We ran HSE06 on r2SCAN geometries on an O atom (neighbours Ga at 1.94 Å (which has 5 O), Zn at 1.97 Å (4 O), In at 2.20 Å (5 O), In at 2.33 Å (4 O); 2.62 Å from the defect) at an O vacancy with one H 2.5 Å away (charge 0; as H on metal; the missing O was bonded to 2 In and 2 Zn; the metals nearest to the vacant site are In at 2.3 Å, Zn at 2.4 Å, Zn at 2.4 Å, In at 2.8 Å and Zn at 2.9 Å) in amorphous InGaZnO4 (a-InGaZnO4) (remark: a learned potential made the glass; it may ionize in a larger cell; this form is never the stable one in HSE06) and found that its s-projected atomic spin population (PAW sphere) is 0.012 electrons and its p-orbital spin population in the atom's PAW sphere is 0.039 electrons.
We ran LDA on r2SCAN+rVV10 geometries on the short-circuited W(110)/Pca2_1-ZrO2(001)/W(110) heterostructure (8 cation planes thick, bcc W strained to fit the film, abrupt single-domain model, polarization counted from cubic fluorite, with 1/2 O added and 1/2 H added for each outermost cation at its top interface, polarized away from the top interface) (remark: not checked against measurements) and found that its through-thickness electric field in the film (positive along P, negative against it) is 2.4 MV/cm.
When an O atom (neighbours Ga at 1.81 Å (which has 4 O), Zn at 1.90 Å (4 O), Zn at 1.93 Å (4 O); 3.19 Å from the defect) at an O vacancy holding one H (charge 0; as H on metal; the missing O was bonded to 2 Ga and 1 Zn; nearest metals Ga at 1.7 Å, Ga at 2.0 Å, Zn at 2.1 Å, Zn at 2.5 Å and Zn at 3.4 Å) in amorphous Ga-Zn oxide (Ga:Zn = 1:2) is calculated with LAK on r2SCAN geometries (remark: a learned potential made the glass; this form is never the stable one in HSE06), the s-projected atomic spin population (PAW sphere) is 0.008 electrons and the p-orbital spin population in the atom's PAW sphere is 0.046 electrons.
When Sr/Si co-substituted wurtzite GaN with cation-site fractions of 8.33% Sr and 8.33% Si (σ = 0, Ga40Sr4Si4N48 SQS (one configuration), homogeneous P reversal, wurtzite → h-BN-like → inverted wurtzite) is calculated with DFT (PBEsol) (remark: not checked against measurements), the ΔE_sw (switching barrier) is 422.6 meV per formula unit, the reaction energy of polarization switching, E_final − E_initial, without dopant rearrangement is -0.6 meV per formula unit and the half the switched polarization along c is 130.7 μC/cm².